Simulation summary

formula & space group & system & functional & quadrupole coupling eQVzz/h of ⁷⁵As [MHz] & net spin on the atom (in its Voronoi cell) [electrons] \\
\hline
zinc-blende GaAs & F-43m & Ga on As's site next to Te on As's site, charge 0, spin 1/2, about Cs symmetry, nucleus: As with 4 Ga at 2.45 to 2.46 Å, 4.1 Å from the atom with the most spin, mean of 2 alike & r²SCAN on HSE06 geometries & 10.5 & 0.037 \\